compound & space group & case & method & remark & isotropic hyperfine interaction with the ²⁹Si nucleus [MHz] & ²⁹Si anisotropic HFCC A$_{aniso}$ (A∥ = A$_{iso}$ + 2A_aniso) [MHz] \\
\hline
diamond cubic Si & Fd-3m & C on Si's site next to Zn on Si's site, charge -1, spin 1/2, about Cs symmetry, nucleus: Si with 4 Si at 2.35 to 2.36 Å, 3.88 Å from the atom with the most spin, mean of 2 alike & hybrid DFT (HSE06) & the isotropic part lacks core polarization & -8.57 & -2.64 \\